According to transition-state theory on r²SCAN+rVV10, bis(tert-butylimido)bis(dimethylamido)molybdenum adsorbed on a full inhibitor layer of aniline (bound by aniline → C6H6N* + ½ H2; 2.0 per nm²), less one molecule per cell, on bare W(110) slab (slab cell with a surface area of 1.48 nm²) (remark: not checked against measurements; with estimated vibrations) has a Arrhenius activation energy of molecular desorption (250 °C) of 2.65 eV, a log10 of the prefactor of molecular desorption in s⁻¹ (250 °C) of 23.5, a log10 of the rate constant of molecular desorption in s⁻¹ (150 °C) of -8.0, a log10 of the rate constant of molecular desorption in s⁻¹ (250 °C) of -2.0 and a log10 of the rate constant of molecular desorption in s⁻¹ (350 °C) of 2.1.
According to scalar-relativistic r²SCAN, an isolated pair of neutral O and Zn atoms (lowest electronic state found, positive if the Zn end is positive) has a dipole moment (1.5 Å apart) of 4.83 D and a dipole moment (1.6 Å apart) of 5.18 D.